{"formula": "K2SrCd2Te4", "sg": "C2/m", "xc": "MACE-MPA-0+D3(BJ) (machine-learned potential)", "enthalpy of formation [eV per atom]": -0.94}
{"formula": "VMo3Se7Te", "sg": "P3m1", "xc": "r²SCAN+D3(BJ)", "enthalpy of formation [eV per atom]": -0.71}
{"formula": "Nb2MoIr", "sg": "Fm-3m", "xc": "r2SCAN meta-GGA", "enthalpy of formation [eV per atom]": -0.34}
{"formula": "BaCa5ZrO8", "sg": "Immm", "xc": "r2SCAN meta-GGA", "enthalpy of formation [eV per atom]": -3.25}
{"formula": "ScAl2GeNO", "sg": "R-3m", "xc": "DFT-LDA", "remark": "doubtful: it includes the strain energy of another functional's geometry", "enthalpy of formation [eV per atom]": -1.63}
{"formula": "Ga3AlNAs3", "sg": "R3m", "xc": "DFT (PBEsol)", "enthalpy of formation [eV per atom]": -0.18}
{"formula": "CeAu2In", "sg": "Fm-3m", "xc": "r2SCAN meta-GGA", "enthalpy of formation [eV per atom]": -0.74}
{"formula": "Ge3Si6C", "sg": "R3m", "xc": "PET-OMAD-S (machine-learned potential)", "enthalpy of formation [eV per atom]": 0.20}
{"formula": "HfTaTi2O8", "sg": "C2/m", "xc": "DFT-LDA", "remark": "doubtful: it includes the strain energy of another functional's geometry", "enthalpy of formation [eV per atom]": -3.53}
{"formula": "Zn2CdPb4STe6", "sg": "Cm", "xc": "DFT (PBEsol)", "enthalpy of formation [eV per atom]": -0.29}
{"formula": "Sn2Pb2SSe3", "sg": "P3m1", "xc": "r2SCAN meta-GGA", "enthalpy of formation [eV per atom]": -0.41}
{"formula": "Nb2SnVS8", "sg": "Pmm2", "xc": "r²SCAN-L", "remark": "doubtful: it includes the strain energy of another functional's geometry", "enthalpy of formation [eV per atom]": -0.83}
{"formula": "Mn2GeCl6", "sg": "C2/m", "xc": "rVV10", "enthalpy of formation [eV per atom]": -1.15}
{"formula": "RhCu2", "sg": "Cmcm", "xc": "r²SCAN+rVV10", "remark": "doubtful: it includes the strain energy of another functional's geometry", "enthalpy of formation [eV per atom]": 0.07}
{"formula": "Ti3N2O", "sg": "C2/m", "xc": "MACE-MPA-0 (machine-learned potential)", "enthalpy of formation [eV per atom]": -2.07}
{"formula": "RhNi6AgAl8", "sg": "Cmmm", "xc": "PET-OMat-S (machine-learned potential)", "enthalpy of formation [eV per atom]": -0.62}